{"compound": "Bi2PdZr6", "space_group": "P31m, No. 157", "system": "cadmium incorporated on the bismuth sublattice, site fraction 1/6", "method": "hybrid DFT (HSE06)", "remark": "doubtful: it includes the strain energy of another functional's geometry", "substitution energy E_sub [eV]": 1.6}
{"compound": "Cd4MgSeTe4", "space_group": "Cm, No. 8", "system": "(010) slab, 6.8 Å slab", "method": "hybrid DFT (HSE06)", "calculated bandgap [eV]": 2.4}